## reduced-density amorphous InGaZnO4 (ρ = 5.24 g cm⁻³), O atom (bonded to 2 In and 2 Zn; 2.69 Å from the defect) at interstitial H (charge -1; as H on metal; nearest metals Ga at 1.6 Å, Zn at 1.8 Å, Ga at 3.0 Å, Zn at 3.2 Å and Ga at 3.3 Å)
HSE06 on r2SCAN geometries results
remark: such values missed their lab check; a learned potential made the glass; usually not the lowest form at this charge
NQCC C_Q for ¹⁷O: -2.62 MHz